Within r2SCAN+rVV10, ZnAlAsSe in Pmn21 is found to have an E_form of -0.72 eV/atom. Within r2SCAN meta-GGA, Y2AgGa3 in P3m1 is found to have a bulk elastic modulus of 80 GPa. the Pd3Zr7 (111) surface in P4/mmm, No. 123 was studied in r2SCAN meta-GGA, where its work function Φ equals 3.69 eV. Within RPBE, the CdAsP (001) surface in P43212, No. 96 is found to have an E_ads(C) from RPBE of 4.24 eV. Zn4CsP3 in P4/mmm, No. 123 was studied in r2SCAN meta-GGA, where its E_form equals -0.42 eV/atom. SiTe3 in P21/c, No. 14 was studied in DD-RSH-CAM with spin-orbit coupling, where its computed DD-RSH-CAM minimum direct gap minus fundamental gap equals 0.07 eV. Within r2SCAN meta-GGA, Fe15Ti16Zr in Fm-3m, No. 225 is found to have a bulk elastic modulus of 113 GPa. Within r2SCAN meta-GGA, Zn5Al7 in Pmm2 is found to have an atomic volume of 15.4 Å³/atom. Within r2SCAN meta-GGA, the cubic double perovskite barium magnesium tungstate (111) surface is found to have an E_surf of 1.24 J m-2. Within the study of a defect (r2SCAN+rVV10, against HSE06's band edges), the bromine interstitial in Bi4GeSe7 in P-3m1, No. 164 is found to have a mid-gap defect formation energy in the most favourable chemical-potential limit of 2.06 eV and an interstitial formation energy at mid-gap (elemental reference) of 0.98 eV. Within HSE06 hybrid DFT, BaSr3Ti4O12 in Amm2 is found to have a crystallographic density Dx of 5.37 g cm⁻³. Within r2SCAN meta-GGA, GaNi15Cr4 in I4/m, No. 87 is found to have a G of 101 GPa and a tensile modulus of 259 GPa. Within r2SCAN meta-GGA, Tb4As3S in I4/mmm, No. 139 is found to have a bulk elastic modulus of 88 GPa. the ZnTi6Sb (211) surface in Pm-3, No. 200 was studied in r2SCAN meta-GGA, where its E_surf equals 1.68 J m-2. the In2CdSeS3 (103) surface in Imm2, No. 44 was studied in r2SCAN meta-GGA, where its E_surf equals 0.49 J m-2. the Pb2CsI5 (111) surface in I4/mcm, No. 140 was studied in r2SCAN+rVV10, where its E_surf equals 0.26 J m-2. Within r2SCAN meta-GGA, In5Ni2Sc4 in Pbam, No. 55 is found to have a bulk elastic modulus of 79 GPa. the RhNbSi (013) surface in Pnma, No. 62 was studied in r2SCAN+rVV10, where its work function Φ equals 4.42 eV. Sb2O9S2 in P41212, No. 92 was studied in r2SCAN+rVV10, where its G equals 19 GPa and its tensile modulus equals 47 GPa. the Cu2Pt3Pr (11-21) surface in P6/mmm, No. 191 was studied in r2SCAN meta-GGA, where its E_surf equals 1.58 J m-2. La4Pd3Sn in Pmm2 was studied in r2SCAN meta-GGA, where its bulk elastic modulus equals 65 GPa. the Heusler SnTiCo2 (221) surface in Fm-3m, No. 225 was studied in r2SCAN meta-GGA, where its E_surf equals 2.28 J m-2. HfCaLi2F8 in I-4, No. 82 was studied in r2SCAN meta-GGA, where its magnetic moment equals 0.00 μB/atom. the α′-CoFe (110) surface (slab: large) was studied in BEEF-vdW, on RPBE's structures, where its ΔE_ads of H* (DFT, BEEF-vdW) equals -0.40 eV, its ΔE_ads of Cl* (DFT, BEEF-vdW) equals -1.57 eV and its BEEF-vdW adsorption energy difference (H minus Cl) equals 1.17 eV.